Computed values

At the r²SCAN level, the MoFePtNi(100) surface (#119) (5.4 Å thick) shows a magnetization M of 0.79 Bohr magnetons per atom.
At the GGA-PBEsol level, the Ag5Sn(010) surface (#12) (8.8 Å thick) (remark: doubtful) shows a vacuum work function of 4.12 eV.
At the r²SCAN level, a neutral Al monovacancy in CuAl2Se4 (#111) (28-atom supercell) (remark: doubtful: the average over energy may be far from the value at the Fermi level itself, and can even change the other way) shows a density of states N(E) averaged over approximately EF ± 0.4 eV of 0.437 states/eV per atom.
At the N12 level, the ordered Mg0.5Hg0.25Zn0.25Se(100) surface (#121) (8.9 Å thick) (remark: doubtful: it includes the strain energy of another functional's geometry) shows a surface energy σ of 0.64 J/m².
At the HSE level, the GeSi5(010) surface (#11) (7.7-Å-thick slab passivated with hydrogen) shows an IP of 5.06 eV.
According to PBEsol+DMFT, Mn2CoZn (F-43m) has a calculated band-gap energy of 0.00 eV.
At the HISS level, Sr2YO3 (#12) shows a density of states N(E) averaged over approximately EF ± 0.4 eV of 0.200 states/eV per atom.
At the LDA level, RuPd3Si4 (#6) shows a density of states N(E) averaged over approximately EF ± 0.4 eV of 0.289 states/eV per atom.
According to HSE, W-site Sc (site 2 of 2) in TiW2NbO8 (#25) (1 in every 4 substituted) has a density of states N(E) averaged over approximately EF ± 0.4 eV of 0.210 states/eV per atom.
According to r²SCAN, Zn-site Al (site 1 of 5) in HgZn5Se6 (#1) (1 in every 20 substituted) has a substitution energy E_sub of 0.85 eV.
At the r²SCAN level, La3Zn2Ga (#65) shows a density of states N(E) averaged over approximately EF ± 0.2 eV of 1.054 states/eV per atom.
At the MS0 level, Sc-site In (8-fold site) in Sc5Sb3S (#193) (doped with 5% indium) shows a density of states N(E) averaged over approximately EF ± 0.4 eV of 0.647 states/eV per atom.
At the rev-vdW-DF2 level, TaP (#109) shows a calculated occupied-unoccupied gap of 0.000 eV.
According to SevenNet-l3i5 (machine-learned potential), LuBiO4 (#13) (remark: doubtful) has a mean atomic volume of 12.9 Å³ per atom.
At the HSE level, a neutral Ba self-interstitial in Ba5SnS6 (#12) (36-atom supercell) shows a calculated max. energy gap near EF of 1.192 eV and a calculated occupied-unoccupied gap of 1.192 eV.
At the HSE level, the MgHfO3(10-11) surface (#148) (17.5 Å thick) shows an electron affinity of 2.03 eV.